LDA gives Si_Ge (next to 5 Ge, 2 Mo and 3 Ti) in TiMo₂Ge₆ in C222 (sublattice concentration 1/24) an average DOS within approximately ±0.4 eV of the Fermi level of 0.400 states/eV per atom.
PBEsol gives CaRhGe₂ in C2/m an average DOS within approximately ±0.4 eV of the Fermi level of 0.494 states/eV per atom.
rev-vdW-DF2 gives La₄GeBiTe₂ in P2/m an average DOS within approximately ±0.4 eV of the Fermi level of 0.316 states/eV per atom.
HISS predicts that C_N in Y₄N₃ in Pm3̄m (sublattice concentration 1/24) has an average DOS within approximately ±0.4 eV of the Fermi level of 0.286 states/eV per atom.
HSE12 gives W_Ti in CrTi₂Ge₂ in P4/mbm (sublattice concentration 1/12) an average DOS within approximately ±0.4 eV of the Fermi level of 0.281 states/eV per atom.
SOGGA predicts that the gallium(110) surface in Cmcm (13.1 Å thick layer) has an average DOS within approximately ±0.4 eV of the Fermi level of 0.365 states/eV per atom.
r²SCAN+SOC gives Ag₁₂GaSn₃ in P4/mmm an average DOS within approximately ±0.4 eV of the Fermi level of 0.293 states/eV per atom.
r²SCAN predicts that Ca₂MoAgO₆ in C2/m has an average DOS within approximately ±0.4 eV of the Fermi level of 0.235 states/eV per atom.
PBEsol predicts that Ga_Cd (site 3 of 3) in CuCd₆InO₈ in P4̄2m (sublattice concentration 1/12) has an average DOS within approximately ±0.4 eV of the Fermi level of 0.253 states/eV per atom, a total magnetization of the cell of 0.000 Bohr magnetons and a largest atomic spin magnetic moment of 0.000 Bohr magnetons.
TM gives silver antimony telluride in P3̄m1 an average DOS within approximately ±0.4 eV of the Fermi level of 0.498 states/eV per atom.
PBEsol predicts that neutral v_Mg (site 3 of 3) in Mg₆VFeO₈ in P4/mmm (supercell size: 32 atoms) has an average DOS within approximately ±0.4 eV of the Fermi level of 0.354 states/eV per atom, a spin polarisation in the vicinity of the Fermi level of 5.62 %, a total magnetization of the cell of 12.13 Bohr magnetons and a largest atomic spin magnetic moment of 3.400 Bohr magnetons.
HSE06 gives Ta₇Nb₉ in Pm3̄m an average DOS within approximately ±0.4 eV of the Fermi level of 1.139 states/eV per atom.
r²SCAN+D3(BJ) gives neutral V_Th in ThPtIn in P6̄2m (supercell size: 27 atoms) an average DOS within approximately ±0.4 eV of the Fermi level of 0.545 states/eV per atom.
HSE06 gives Si_Ga (next to 4 As) in InGa₂NAs₂ in Imm2 (25% Si substitution) an average DOS within approximately ±0.4 eV of the Fermi level of 0.161 states/eV per atom.
r²SCAN predicts that RuCo₄Al₅ in Cmmm has an average DOS within approximately ±0.4 eV of the Fermi level of 0.308 states/eV per atom.
AM05 gives Hf_Ti in TiRhCu₄ in F4̄3m (sublattice concentration 1/4) an average DOS within approximately ±0.4 eV of the Fermi level of 0.637 states/eV per atom.